DFT results

When the (102) surface of YNi4Ge2 (Pnma) (no spin) is calculated with r²SCAN, the work function φ is 3.47 eV.
When the CaCu6La2(30-32) surface (P6/mmm, No. 191) is calculated with r²SCAN, the work function φ is 3.04 eV.
When the Bi2CoHf6(10-10) surface (P-62m, No. 189) (ISPIN = 1) is calculated with r²SCAN, the work function φ is 4.03 eV.
We ran r²SCAN on the Cu5GaPd2(0 4 1) surface (Pbam, No. 55) and found that its work function φ is 4.80 eV.
When the Hf3P(1 0 0) surface (P42/n, No. 86) is calculated with r²SCAN, the work function φ is 3.44 eV.
When the Ag2LaZn3(30-31) surface (P6/mmm, No. 191) is calculated with r²SCAN, the work function φ is 3.48 eV.
We ran r²SCAN on the NiRe(1 0 1) surface (P4/mmm, No. 123) and found that its work function φ is 5.30 eV.
We ran r²SCAN on the (31-2) surface of Ni5Os2 (C2/c) (no spin) and found that its work function φ is 5.09 eV.